DFT results

Formula & Symmetry & Case & Method & Remark & Result \\
\hline
Mn3Ge(10-11) slab & P6_3/mmc, #194 & d_slab = 9.0 Å & PBEsol & doubtful & density of states N(E) averaged over approximately EF ± 0.2 eV 1.026 states/eV per atom; spin polarization near the Fermi level -2.14 %; largest on-site spin moment 2.541 μB \\
Bi2HgSn2 & P-1, #2 & - & r2SCAN & - & density of states N(E) averaged over approximately EF ± 0.2 eV 0.443 states/eV per atom \\
Ir2Pd3 & R-3m & (10-11) surface, 9.4 Å film & MGGAC & - & density of states N(E) averaged over approximately EF ± 0.2 eV 1.274 states/eV per atom \\
rhombohedral nickel subselenide(10-10) slab & R32, #155 & d_slab = 6.9 Å & r2SCAN & - & density of states N(E) averaged over approximately EF ± 0.2 eV 0.743 states/eV per atom \\
Ru2YbGe2(100) slab & I4/mmm, #139 & d_slab = 10.5 Å & HSEsol & doubtful & density of states N(E) averaged over approximately EF ± 0.2 eV 0.312 states/eV per atom \\
W3MoC4 & P-6m2 & (11-20) surface, 4.3 Å film & PBEsol & - & density of states N(E) averaged over approximately EF ± 0.2 eV 0.746 states/eV per atom \\
Au3Ag8 & - & (100) film, about 9 Å thick ({510} on the underlying cubic axes), with Pd for the outermost Ag & LDA & - & density of states N(E) averaged over approximately EF ± 0.2 eV 0.298 states/eV per atom \\
Sn2PdLa(001) slab & Cmcm, #63 & d_slab = 9.3 Å & rMS-RPBEl & - & density of states N(E) averaged over approximately EF ± 0.2 eV 0.547 states/eV per atom \\